Computed values

La2Cu2Al3Ga3 (C2)
functional: r²SCAN
DOS within ~0.4 eV of E_F: 0.277 states/eV per atom
VRH shear modulus G: 58.25 GPa
Hill-averaged Young's modulus: 143.2 GPa
E_mix (ref. LaCuGa₃ and LaCuAl₃, both I4mm): -35.27 meV per atom
ν_VRH: 0.229
longitudinal sound velocity v_l (polycrystalline): 5.251 km/s

Hf₅S₂Se₆Te₂ (P3m1), neutral Se monovacancy (site 1 of 6), 45-atom cell
functional: r2SCAN+D3(BJ)-ATM
DOS within ~0.4 eV of E_F: 0.283 states/eV per atom